Task: estimate the DFT (r2SCAN) result for an In atom (bonded to 5 O; to 6 O without the defect; 2.44 Å from the defect) at an O vacancy holding two H (charge +2; as one H on metal and a hydroxyl; the missing O was bonded to 3 In and 1 Ga; nearest metals Ga at 1.9 Å, In at 2.3 Å, In at 2.4 Å, In at 2.6 Å and In at 3.5 Å) in a-InGaZnO4 at a low density of 5.53 g/cm³ (remark: such values missed their lab check, which had only other elements; a learned potential made the glass; includes a lasting rearrangement of the glass).
Answer: C_Q(¹¹⁵In) -226 MHz and quadrupole asymmetry parameter η 0.39

Task: estimate the RPBE-D3//r2SCAN+rVV10 result for AlMe2Cl adsorbed on amorphous SiO2 with 4.1 F per nm² (coverage 0.69 per nm², intact) (remark: not checked against measurements; one small patch, and a learned potential made the glass; the surface is metastable, as it has a lower form; at best metastable, as a reacted form is lower in r2SCAN+rVV10).
Answer: E_ad with ½ E([AlMe2Cl]2) as the gas-phase reference 0.10 eV